formula & case & method & remark & result \\
\hline
protolysis reaction AlF$_3$(g) + CH$_3$CH(CH$_3$)OH(g) → Al(CH$_3$CH(CH$_3$)O)F$_2$(g) + HF(g) & - & collision-limit rate theory on ωB97M-V//ωB97X-D3(BJ) & this method missed its lab check on rates; no saddle was found, and the real rate may be far lower; the pair may be trapped as a complex & log10 of an upper bound on the rate constant in cm³ molecule⁻¹ s⁻¹ (100 °C, high-pressure limit) -15.7; log10 of an upper bound on the rate constant in cm³ molecule⁻¹ s⁻¹ (200 °C, high-pressure limit) -14.6; log10 of an upper bound on the rate constant in cm³ molecule⁻¹ s⁻¹ (300 °C, high-pressure limit) -13.9; log10 of an upper bound on the rate constant in cm³ molecule⁻¹ s⁻¹ (400 °C, high-pressure limit) -13.4 \\
surface step SiH$_3$OC(CH$_3$)(CHC(CH$_3$)(O))* → SiH$_2$OC(CH$_3$)(CHC(CH$_3$)(O))* + H* on the Mo(321) surface & - & harmonic transition-state theory on RPBE//rev-vdW-DF2 & it probably has a faster way to split & log10 of the backward rate constant in s⁻¹ (300 °C, per site at unit coverages) -0.3; log10 of the reaction probability per collision from the gas (300 °C) 0.0 \\
a-In–Ga–Zn–O with cation ratio In:Ga:Zn = 4:2:3 & In atom (bonded to 5 O; 3.51 Å from the defect) at an O vacancy holding one H (charge +1; as H on metal; the missing O was bonded to 2 In and 1 Zn; nearest metals In at 2.0 Å, Zn at 2.1 Å, In at 2.1 Å, Ga at 3.5 Å and In at 3.5 Å) & LAK on r2SCAN geometries & such values missed their lab check, which had only other elements; a learned potential made the glass & quadrupole coupling C_Q of ¹¹⁵In 275 MHz \\
sublimation Zr2(acac)2(OiPr)6(s) → Zr2(acac)2(OiPr)6(g) & molecular crystal, space group P-1, 1 formula unit per primitive cell & rev-vdW-DF2 & this method missed its lab check on differences between like compounds; the volume may be wrong, to judge by measurements; this functional's sublimation energies depend on the pseudopotentials & static sublimation energy (no vibrations) 165.5 kJ/mol; sublimation enthalpy at 298 K 163.7 kJ/mol; energy to separate the crystal into unrelaxed molecules 172.6 kJ/mol; energy change of a free molecule on relaxing from its shape in the crystal -7.1 kJ/mol \\
the gas-phase ion-pair formation e⁻ + FeF(CO)4 → FeF(CO)3⁻ + CO⁺ + e⁻ & - & PBE0-D3(BJ)//ωB97X-D3(BJ) & not checked against measurements; the double hybrid and the other functionals disagree & thermochemical threshold energy at 0 K 12.31 eV \\
amorphous InGaZnO4 of low density (5.24 g/cm³) & Zn atom (bonded to 4 O; 3.45 Å from the defect) at interstitial H (charge -1; as a hydroxyl; nearest metals Zn at 2.5 Å, Ga at 2.5 Å, In at 2.6 Å, In at 2.7 Å and Zn at 3.0 Å) & HSE06 on r2SCAN geometries & such values missed their lab check; a learned potential made the glass; metals trap two of the electrons, and in HSE06 such forms are almost never as stable as charge +1; includes a lasting rearrangement of the glass & quadrupole coupling C_Q of ⁶⁷Zn 10.4 MHz \\
a-Ga$_2$O$_3$ & O atom (bonded to 3 Ga; 3.79 Å from the defect) (the lower in coupling of 2 such) at interstitial H (charge -1; as H on metal; nearest metals Ga at 1.6 Å, Ga at 2.0 Å, Ga at 2.7 Å, Ga at 2.8 Å and Ga at 3.2 Å) & r2SCAN & such values missed their lab check; a learned potential made the glass; usually not the lowest form at this charge & quadrupole coupling C_Q of ¹⁷O 5.27 MHz; field-gradient asymmetry η 0.28 \\
amorphous SiO$_2$ with a methylated surface, used as a model of SiOCH, having 2.8 Si-CH$_3$ and 1.4 OH per square nanometer & tricarbonyl(trimethylenemethane)ruthenium adsorbed, 1.45 nm² cell & transition-state theory on rev-vdW-DF2//r2SCAN+rVV10 & not checked against measurements; one patch of a glass that a learned potential made; the slab may have a lower form & log10 of the rate constant of molecular desorption in s⁻¹ (150 °C) 12.3 \\
bare Pt(111) & reaction HfCp2Cl2 → Hf(C5H5)2Cl* + Cl* (HfCp2Cl2 = dichlorobis(cyclopentadienyl)hafnium), 1.07 nm² cell & r2SCAN+rVV10 & this method missed its lab check on barriers; a lower, reacted state exists; its electronic state is in doubt; the saddle covers only part of the step; the saddle may be that of another motion & activation barrier (from the adsorbed state) 0.25 eV \\
the gas-phase dissociative ionization e⁻ + Pt(allyl)2 → Pt(allyl) + allyl⁺ + 2 e⁻ & - & ωB97M-V//ωB97X-D3(BJ) & not checked against measurements & thermochemical threshold energy at 0 K 12.08 eV \\
polar o-HfO$_2$ co-doped on the cation sublattice with Ga (12.5%) and Ta (12.5%) & stress-free, one quasi-random Hf24Ga4Ta4O64 cell & r2SCAN+rVV10 & - & mean static permittivity (at fixed strain) 23.6; static permittivity along the long axis a (at fixed strain) 19.2; static permittivity along b (at fixed strain) 26.2; static permittivity along the polar axis c (at fixed strain) 25.5 \\
Si substituting for Ru at the Σ3 (111)[1$\bar{1}$0] symmetric tilt grain boundary in RuAl with the CsCl structure & most stable site, one solute atom per 0.62 nm² & r2SCAN & - & shortest Si-Ru distance from the solute 2.33 Å; shortest Si-Al distance from the solute 2.53 Å; Bader charge of the Si solute -0.47 e; Voronoi volume of the Si solute 13.4 Å³ \\